## HfS₂(0001) (P-3m1)/4H SiC(0001)B, fit 2
r²SCAN+rVV10 with HSE06 band edges results
valence band offset of HfS₂ with respect to SiC: -0.677 eV
conduction band offset of HfS₂ with respect to SiC: -1.97 eV

## TiAl(101) (P4/mmm)/BaSe(100) (Fm-3m)
r²SCAN+rVV10 results
remark: this method failed a lab check: work of separation
work of separation: 0.868 J/m^2

## P63/mmc Ru(10-10) on F-43m AlSb(110)
r²SCAN+rVV10 with HSE06 band edges results
remark: this method failed a lab check: a barrier's change between two metals on one substrate
Schottky barrier to the conduction band: 0.811 eV
Schottky barrier to the valence band: 0.744 eV

## KTaO3/Ca0.5Pb0.5SnO3 on Sr0.5Pb0.5SnO3(001)
a dielectric-dependent hybrid+SOC results
valence band offset of KTaO₃ with respect to Ca₀.₅Pb₀.₅SnO₃: -0.565 eV
calculated band gap Eg of KTaO₃: 3.63 eV
calculated band gap Eg of Ca₀.₅Pb₀.₅SnO₃: 3.25 eV

## Fm-3m NaBr(110) on Pnnm InS(101)
r²SCAN+rVV10 results
work of separation: 0.374 J/m^2
minimum interfacial distance: 2.81 Å
interfacial dipole shift: -0.670 eV

## TiGe₂(010) (Fddd)/Al₅C₃N(0001) (P6₃/mmc)
r²SCAN+rVV10 results
remark: this method failed a lab check: work of separation
work of separation: 0.728 J/m^2

## MoO₂(10-1) (P2₁/c)/Ni₂Si(001) (Pnma)
r²SCAN+rVV10 results
work of separation: 2.17 J/m^2
minimum interfacial distance: 1.63 Å
contact potential difference V_CPD: 1.13 eV

## TaAs₂(20-1) (C2/m)/Ga₂AsP(100) (P-4m2) [zincblende (110)]
r²SCAN+rVV10 results
remark: this method failed a lab check: work of separation
work of separation: 0.929 J/m^2

## P63/mmc MoS2(0001) on Fd-3m Si(100)
r²SCAN+rVV10 results
work of separation: 0.656 J/m^2
minimum interfacial distance: 2.33 Å
interfacial dipole shift: 0.390 eV

## RbBr(100) (Fm-3m)/GaAs(100) (F-43m), fit 2
r²SCAN+rVV10 results
work of separation: 0.275 J/m^2
minimum interfacial distance: 2.61 Å
interfacial dipole shift: -1.30 eV

## Y₂Si₂O₇(110) (C2/m)/LaCuOS(001) (P4/nmm)
r²SCAN+rVV10 results
work of separation: 1.02 J/m^2
minimum interfacial distance: 1.98 Å
interfacial dipole shift: 0.0794 eV

## ZrN(100) (Fm-3m)/MgPSe₃(0001) (R-3)
r²SCAN+rVV10 results
remark: this method failed a lab check: work of separation
work of separation: 1.28 J/m^2

## In₀.₁₈₇₅Al₀.₈₁₂₅As/GaAs on GaAs(001)
HSE06+SOC results
conduction band offset of GaAs with respect to In₀.₁₈₇₅Al₀.₈₁₂₅As: -0.142 eV
valence band offset of In₀.₁₈₇₅Al₀.₈₁₂₅As with respect to GaAs: -0.402 eV
calculated band gap Eg of In₀.₁₈₇₅Al₀.₈₁₂₅As: 1.85 eV
calculated band gap Eg of GaAs: 1.30 eV

## Sm(0001) (P6₃/mmc)/Ag₃Sn(001) (Pmmn)
r²SCAN+rVV10 results
work of separation: 2.46 J/m^2
minimum interfacial distance: 3.05 Å
contact potential difference V_CPD: -0.969 eV

## Ni(100) contact to monolayer MoSSe (S side down)
r²SCAN+rVV10 results
Wad (unrelaxed): 1.94 J/m^2
vertical separation dz at the interface: 1.92 Å
WF of the contact: 5.05 eV
shift of the vacuum level caused by the 2D overlayer: -0.754 eV

## Zn₀.₃₇₅Cd₀.₆₂₅Se/Zn₀.₁₈₇₅Cd₀.₆₈₇₅Mg₀.₁₂₅S₀.₈₁₂₅Se₀.₁₈₇₅ on InP(001)
HSE06+SOC results
conduction band offset of Zn₀.₁₈₇₅Cd₀.₆₈₇₅Mg₀.₁₂₅S₀.₈₁₂₅Se₀.₁₈₇₅ with respect to Zn₀.₃₇₅Cd₀.₆₂₅Se: 0.129 eV
valence band offset of Zn₀.₃₇₅Cd₀.₆₂₅Se with respect to Zn₀.₁₈₇₅Cd₀.₆₈₇₅Mg₀.₁₂₅S₀.₈₁₂₅Se₀.₁₈₇₅: 0.498 eV
calculated band gap Eg of Zn₀.₃₇₅Cd₀.₆₂₅Se: 1.62 eV
calculated band gap Eg of Zn₀.₁₈₇₅Cd₀.₆₈₇₅Mg₀.₁₂₅S₀.₈₁₂₅Se₀.₁₈₇₅: 2.25 eV